First-principles data

| Formula | Space group | Case | Functional | Remark | Result | experiment |
|---|---|---|---|---|---|---|
| ferroelectric LiTaO3 | R3c, No. 161 | +3.38% shear strain between [0001] and [11-20] | HSE06+BSE | - | binding energy of the lowest direct exciton 0.509 eV; refractive index at 589 nm with excitons 2.286 | unstrained LiTaO3 (R3c): refractive index = 2.18 (at 633 nm, zero field) |
| In2Al2NAs3 | P3m1, No. 156 | - | vdW-DF-C09 | - | volume 22.5 Å³ per atom | - |
| MnO2 | Pnnm, No. 58 | - | r²SCAN | - | calculated smallest direct gap 0.320 eV | MnO2 (pyrolusite, P42/mnm): band gap = 0.25 eV |
| Tl4HClBr2 | P2/m, No. 10 | - | LDA | - | volume 27.6 Å³ per atom | - |
| Ag5BiO5 | C2/m | - | MACE-MPA-0 (machine-learned potential) | - | shear modulus (Hill average) 11.94 GPa; Young's modulus (Hill average) 33.30 GPa; Poisson's ratio (Hill average) 0.395; longitudinal speed of sound in a polycrystal 2.887 km/s; transverse speed of sound in a polycrystal 1.205 km/s; elastic Debye temperature 163.8 K | - |
| TiSHI | R3m, No. 160 | - | rVV10 | - | energy of formation -0.89 eV per atom | - |
| CuAlS2 | Cm, No. 8 | - | HSE | doubtful: it includes the strain energy of another functional's geometry | energy relative to the I-42d order 129.9 meV/atom | - |
| Pb3Zn2STe4 | R3m, No. 160 | at 1.5 GPa | GGA-PBEsol | - | volume 26.6 Å³ per atom | - |
| In3Al2N2As3 | R3m, No. 160 | - | MACE-MPA-0 (machine-learned potential) | - | volume 21.3 Å³ per atom | - |
| MgCoSn2 | Cmcm | - | PET-OMat-S (machine-learned potential) | without LO-TO splitting | top optical phonon 204 cm⁻¹ | - |
| TlPbI3 | Cmcm, No. 63 | +2.4% biaxial strain in the (001) plane | r²SCAN | - | hole mass (harmonic mean over directions) 0.809 m_e; energy relative to the unstrained cell 4.356 meV/atom; mean in-plane stress, positive in tension 0.674 GPa | - |
| Cs2PbZn2S4 | C2/m, No. 12 | +1.6% biaxial strain in the (001) plane | r²SCAN | - | volume 28.5 Å³ per atom | - |
| Nb2WVSe8 | Cmmm, No. 65 | - | AM05 | - | calculated band gap 0.00 eV | - |
| Cu2GeSe2Te | Imm2, No. 44 | - | PET-OMat-S (machine-learned potential) | - | energy of formation -0.20 eV per atom | - |
| L12 PtCu3 | - | - | LDA | - | density of states within about 0.2 eV of the Fermi level 0.474 states/eV per atom; mean Fermi velocity 5.664 10⁵ m/s | - |
| Au2Ga2C3 | R3m, No. 160 | - | PET-MAD-S 1.6 (machine-learned potential) | without LO-TO splitting | top optical phonon 618 cm⁻¹ | - |
| ScPt2Ga7 | I4/mmm, No. 139 | +1.2% biaxial strain in the (110) plane | SevenNet-0 (machine-learned potential) | - | energy relative to the unstrained cell 0.692 meV/atom; mean in-plane stress, positive in tension 0.463 GPa | - |
| SrZnO2 | P4/mmm, No. 123 | - | GGA-PBEsol | - | density of states within about 0.2 eV of the Fermi level 0.088 states/eV per atom; shear modulus (Hill average) 58.58 GPa; Young's modulus (Hill average) 149.1 GPa; elastic constant C11 221.5 GPa; elastic constant C12 145.6 GPa; elastic constant C13 35.32 GPa | - |
| Al4NP2Sb | Pm | Pm order with 46% unlike pairs | AM05 | - | density of states within about 0.4 eV of the Fermi level 0.159 states/eV per atom | - |
| KTlCa2Br6 | R3 | on the lattice of KTlPb2Br6 | r²SCAN | - | calculated smallest direct gap 4.655 eV | - |
| CaRhCoP2 | I-4m2, No. 119 | at 4 GPa | r²SCAN | - | change in volume -3.028 % | - |
| Co3CuSe4S4 | C2/m, No. 12 | - | HSE | doubtful: it includes the strain energy of another functional's geometry | energy of formation -0.21 eV per atom | - |
| Sr2Pd4ZnGe3 | P-4m2, No. 115 | on the lattice of Sr2Pd4ZnSi3 | HSE | - | calculated band gap 0.00 eV | - |
| Zr6IrSe2 | P-62m, No. 189 | - | r²SCAN | - | energy of formation -0.92 eV per atom | - |
| CdSn3Zn2O6 | Cmm2, No. 35 | - | rev-vdW-DF2 | - | energy of formation -1.21 eV per atom | - |
| Sc2CrNi9 | P4/mmm, No. 123 | +1.5% uniaxial strain along [001] | GGA-PBEsol | - | mean transverse strain -0.498 % | - |
| Nb5Ni | P4/mmm, No. 123 | - | PET-OMat-S (machine-learned potential) | - | lowest optical phonon at the zone centre (negative if imaginary) 58.91 cm⁻¹ | - |
| Pd2Al | P63/mmc | on the lattice of Pd2Pb | LDA | - | density of states within about 0.2 eV of the Fermi level 0.387 states/eV per atom | - |
| Mg4AuCu2Al | C2/m | +2.25% shear strain between [100] and [010] | HSE | doubtful | energy relative to the unstrained cell 1.027 meV/atom; shear stress 0.820 GPa | - |
| Al4GaSb5 | I-4 | - | r²SCAN | - | volume 29.4 Å³ per atom | - |
| Sb2SeS2 | - | nanosheet, -1.5% biaxial strain in its plane | PBEsol+D3(BJ) | - | electron affinity 4.24 eV | - |
| RbMg4Sb3 | P4/mmm | -1% uniaxial strain along [001] | mTASK | - | calculated smallest direct gap 2.136 eV | - |